Calculated properties

Sc5Ta2N5 [#139], O in dilute solid solution
functional: DFT-r2SCAN
ΔH_sol(O on N site): -6.87 eV
ΔH_sol(O on N site) at saturation: 0.14 eV
volume change per O atom substituting for N: -1.8 Å3

Ti2W3N5 [#5], O in dilute solid solution
functional: DFT-r2SCAN
ΔH_sol(O on N site): -1.27 eV
ΔH_sol(O on N site) at saturation: 2.25 eV
volume change per O atom substituting for N: 0.8 Å3

Y2Hf2N3 [#166], O in dilute solid solution
functional: DFT-r2SCAN
ΔH_sol(O on N site): -6.62 eV
ΔH_sol(O on N site) at saturation: -0.02 eV
volume change per O atom substituting for N: -2.3 Å3

Hf3ZrN4 [P63/mmc], dilute O solute
functional: DFT-r2SCAN
ΔH_sol(O on N site): -4.65 eV
ΔH_sol(O on N site) at saturation: 0.87 eV
volume change per O atom substituting for N: 0.2 Å3

YHfN2 [#166], O in dilute solid solution
functional: DFT-r2SCAN
ΔH_sol(O on N site): -6.02 eV
ΔH_sol(O on N site) at saturation: 0.07 eV
volume change per O atom substituting for N: -1.6 Å3

ScTiN2 [#166], O in dilute solid solution
functional: DFT-r2SCAN
ΔH_sol(O on N site): -5.04 eV
ΔH_sol(O on N site) at saturation: 0.69 eV
volume change per O atom substituting for N: 0.5 Å3

CePmN2 [#166], O in dilute solid solution
functional: DFT-r2SCAN
ΔH_sol(O on N site): -6.57 eV
ΔH_sol(O on N site) at saturation: 0.02 eV
volume change per O atom substituting for N: -1.6 Å3

Y4HfN5 [R-3m], dilute O solute
functional: DFT-r2SCAN
ΔH_sol(O on N site): -6.77 eV
ΔH_sol(O on N site) at saturation: -0.18 eV
volume change per O atom substituting for N: -2.2 Å3

rock-salt AmN, O in dilute solid solution
functional: DFT-r2SCAN
ΔH_sol(O on N site): -5.73 eV
ΔH_sol(O on N site) at saturation: -0.03 eV
volume change per O atom substituting for N: 1.1 Å3

Tb4Zr2N5 [#164], O in dilute solid solution
functional: DFT-r2SCAN
ΔH_sol(O on N site): -6.77 eV
ΔH_sol(O on N site) at saturation: 0.15 eV
volume change per O atom substituting for N: -1.1 Å3

ThTiN2 [#62], O in dilute solid solution
functional: DFT-r2SCAN
ΔH_sol(O on N site): -5.21 eV
ΔH_sol(O on N site) at saturation: 0.82 eV
volume change per O atom substituting for N: 0.0 Å3

TiMo3N4 [#186], O in dilute solid solution
functional: DFT-r2SCAN
ΔH_sol(O on N site): -2.61 eV
ΔH_sol(O on N site) at saturation: 0.98 eV
volume change per O atom substituting for N: 1.2 Å3

Hf2W3N6 [P63/mcm], dilute O solute
functional: DFT-r2SCAN
ΔH_sol(O on N site): -3.37 eV
ΔH_sol(O on N site) at saturation: 1.06 eV
volume change per O atom substituting for N: 1.1 Å3

LiTiTa3N5 [#25], O in dilute solid solution
functional: DFT-r2SCAN
ΔH_sol(O on N site): -5.38 eV
ΔH_sol(O on N site) at saturation: -0.32 eV
volume change per O atom substituting for N: -0.4 Å3

CeYN2 [#166], O in dilute solid solution
functional: DFT-r2SCAN
ΔH_sol(O on N site): -6.51 eV
ΔH_sol(O on N site) at saturation: -0.02 eV
volume change per O atom substituting for N: -0.3 Å3

Y2HfN3 [P-3m1], dilute O solute
functional: DFT-r2SCAN
ΔH_sol(O on N site): -7.25 eV
ΔH_sol(O on N site) at saturation: -0.66 eV
volume change per O atom substituting for N: -2.2 Å3

LaTiN2 [#59], O in dilute solid solution
functional: DFT-r2SCAN
ΔH_sol(O on N site): -5.60 eV
ΔH_sol(O on N site) at saturation: 0.93 eV
volume change per O atom substituting for N: -1.5 Å3

YZrN2 [#166], O in dilute solid solution
functional: DFT-PBEsol
ΔH_sol(O on N site): -6.10 eV
ΔH_sol(O on N site) at saturation: -0.15 eV
volume change per O atom substituting for N: -1.5 Å3

CaSmHf3N5 [#160], O in dilute solid solution
functional: DFT-r2SCAN
ΔH_sol(O on N site): -7.10 eV
ΔH_sol(O on N site) at saturation: -0.67 eV
volume change per O atom substituting for N: -2.6 Å3

Lu3Hf2N4 [#12], O in dilute solid solution
functional: DFT-r2SCAN
ΔH_sol(O on N site): -5.71 eV
ΔH_sol(O on N site) at saturation: 0.95 eV
volume change per O atom substituting for N: -0.8 Å3

Zr7N9 [#12], O in dilute solid solution
functional: DFT-r2SCAN
ΔH_sol(O on N site): -3.97 eV
ΔH_sol(O on N site) at saturation: 0.21 eV
volume change per O atom substituting for N: -0.5 Å3

Mg2Ti3Ta4N9 [#166], O in dilute solid solution
functional: DFT-r2SCAN
ΔH_sol(O on N site): -7.82 eV
ΔH_sol(O on N site) at saturation: -2.21 eV
volume change per O atom substituting for N: -2.6 Å3